Calculated properties

water attack that cleaves the Sn–N bond of the oxidized tin nitride surface model SnF3-NHSn(OH)3 in an aqueous medium, hydrolyzed in pure water, 3 more waters included explicitly
functional: r2SCAN-D4/SMD//B3LYP-D4
remark: this method missed its lab check; the metal has fewer neighbors than in many solids, so may react far more easily than its film; the metal may hold too few waters; ωB97M-V's barriers on metals are below measured ones; forms with a further bridge, which can be much lower, were left out
Δ‡G at 25 °C (greatest increase from the reactants or any preceding local minimum): 90.0 kJ/mol
log₁₀(k_TST/s⁻¹) per bond (pure H₂O, 25 °C): -3.0

epitaxial Al0.25Ga0.75N constrained to the in-plane lattice of its GaN(0001) substrate, N atom (bonded to 4 Ga at 1.94 to 1.96 Å; 3.2 Å from the defect's centre; 3.5 Å into the GaN from the interface at the N face (000-1) of GaN) at an N vacancy (charge 0; spin moment 1 μB; 3.6 Å into the GaN from the interface at the N face (000-1) of GaN) in a stack
functional: HSE06 hybrid DFT
remark: one small model of the interface; the alloy is an ordered stand-in
net charge on N from ground-state IAO population analysis: -0.85 e

gallium nitride GaN, (Ca_{Ga} + Cd_{Ga}) complex, μ_tot(q = 0) = 0 μB, μ_tot(q = -1) = 1 μB
functional: HISS
remark: the spin is unsure; may be a broken-symmetry spin state; such values missed their lab check
vertical PL energy, conduction band electron captured by the defect at q = 0: 2.56 eV
vertical photoionization energy for electron emission from charge state -1: 3.99 eV
vertical PL energy, valence band hole captured by the defect at q = -1: 0.06 eV
vertical optical ionization energy, hole to the valence band, initial charge state 0: 1.50 eV

fragmentation of BH2OCH(CH2N(CH3)2)(CH3) adsorbed on Ni(111) into the surface species BH2 and 1-(dimethylamino)propan-2-olate, dmap: 1-dimethylamino-2-propoxide
functional: harmonic transition-state theory on RPBE//rev-vdW-DF2
remark: a lower, chelated state may have been missed
log10 k_f(200 °C) in s⁻¹: -0.7
log10 k_f(300 °C) in s⁻¹: 1.7
log10 k_f(400 °C) in s⁻¹: 3.4